Calculated properties

| Crystal | Symmetry | Theory | Modulus of rigidity (G) [GPa] | Young's modulus of elasticity [GPa] |
|---|---|---|---|---|
| Y3ZnC3 | Pmma | r²SCAN+rVV10 | 52 | 128 |